{"formula": "ordered Hf0.5Zr0.5O2", "sg": "Pc", "case": "W–vacancy complex (W_Hf–V_O), polar orthorhombic phase, Hf and Zr in alternate (001) planes, charge +1, spin 1/2, on the O site with 2 Hf and 2 Zr at a mean 2.19 Å, about C1 symmetry, nucleus: W with 6 O at 1.94 to 2.16 Å, part of the defect and with the most spin", "xc": "r2SCAN on HSE06 geometries", "net spin within the atom's Voronoi cell [electrons]": 0.782}
{"formula": "HfO2", "sg": "Pca21", "case": "interstitial H next to interstitial O, charge -3, C1 symmetry, local vibrational mode: the 3rd highest of 4", "xc": "r2SCAN", "proportion of the vibrational mode's kinetic energy localised on the hydrogen of the defect": 0.87, "proportion of the vibrational mode's kinetic energy localised on the oxygen of the defect": 0.04, "mode kinetic energy fraction on O at 2.10 Å from the defect's H": 0.02}
{"formula": "baddeleyite (ZrO2)", "case": "Mn dopant on a Zr site, net magnetization 4 μB (q = -1), 5 μB (q = -2)", "xc": "HSE06", "remark": "such values missed their lab check", "Franck–Condon energy E_FC in final charge state -1, from the ground-state geometry of initial charge state -2 [eV]": 1.43, "Huang–Rhys S of the final charge state -1 after a vertical transition at the geometry of charge state -2": 31, "ħΩ (charge -1, -1/-2 configuration coordinate) [meV]": 42, "Franck–Condon energy E_FC in final charge state -2, from the ground-state geometry of initial charge state -1 [eV]": 1.62, "Huang–Rhys S of the final charge state -2 after a vertical transition at the geometry of charge state -1": 42, "ħΩ (charge -2, -1/-2 configuration coordinate) [meV]": 34}
{"formula": "individual Zn adatom at the Ir(111) B-step with triangular microfacets", "xc": "transition-state theory on RPBE with r2SCAN+rVV10's prefactor", "remark": "the same calculation in r2SCAN+rVV10 missed its lab check on barriers", "per-path rate constant for adatom hopping on the terrace at 25 °C [s⁻¹]": 2.1e+10, "per-path rate constant for adatom hopping on the terrace at 100 °C [s⁻¹]": 5.3e+10}
{"formula": "regular As–As bond with a single additional S atom, near the Al2O3/As-terminated In0.5Ga0.5As(001) interface", "case": "1.2 Å below the upper Al2O3/As-terminated In0.5Ga0.5As(001) interface (interface 1), in the In0.5Ga0.5As", "xc": "TASK", "remark": "one site in one model; one charge is only metastable; the passivant doesn't stay bonded at the defect; includes a wider rearrangement of the stack; the same calculation in HSE06 missed its lab check", "(+2/+1) charge transition level above the VBM of In0.5Ga0.5As [eV]": -0.30, "(0/-1) charge transition level above the VBM of In0.5Ga0.5As [eV]": 1.05}
{"formula": "amorphous SiOₓ with x = 1.75 (modelled as Si40O70)", "case": "reaction Si-O + HCl → Si-Cl + H-O of one molecule with one Si-O bond, at one 1.65 Å bond picked for a low transition state, with the attacked Si bonded to 3 O and 1 Si, and the leaving O to 2 Si at an angle of 146° to the bond", "xc": "r2SCAN+rVV10", "remark": "barely checked against measurements; the glass is a bond-switching model; probably about 0.2 eV too low, to judge by coupled cluster on molecules", "barrier height ΔE‡ relative to the infinitely separated molecule and glass [eV]": 0.79, "activation energy E_a from the lowest-energy pre-reaction state at the bond [eV]": 1.29}
{"formula": "Si vacancy containing 4 H atoms close to the interface between Si4O5N2 and the underlying Si(001)", "case": "z = 3.4 Å into Si, with z = 0 at interface 1", "xc": "r2SCAN", "remark": "one site in one model; this method missed its lab check", "Si-H bond length, charge state 0 [Å]": 1.479, "harmonic Si-H stretch frequency at charge 0 [cm^-1]": 2237, "anharmonic Si-H stretch wavenumber, charge state 0 [cm^-1]": 2161, "harmonic Si-D stretch wavenumber at charge state 0 [cm^-1]": 1609, "anharmonic Si-D stretch wavenumber at charge state 0 [cm^-1]": 1570}
{"formula": "the reaction 1/2 ZrSi2(s) + SiH2I2(g) → 2 Si(s) + 1/2 ZrI4(g) + H2(g)", "xc": "rev-vdW-DF2", "remark": "this method missed its lab check, putting depositions too far uphill", "electronic contribution to the reaction energy [eV]": -0.45, "Δ_rG at 200 °C, p_i = 1 bar for every gas [eV]": -0.66, "Δ_rG at 300 °C, p_i = 1 bar for every gas [eV]": -0.70, "Δ_rG at 400 °C, p_i = 1 bar for every gas [eV]": -0.74}